Ge, N at a substitutional site neighboring an O interstitial (N_Ge–O_i), at the measured lattice, charge +1, Cs symmetry
functional: PBEsol
O–Ge separation averaged over 2 neighbours of the defect's oxygen atom (64-site supercell, single-k-point sampling): 1.784 Å
N–Ge separation averaged over 2 neighbours of the defect's nitrogen atom (64-site supercell, single-k-point sampling): 2.043 Å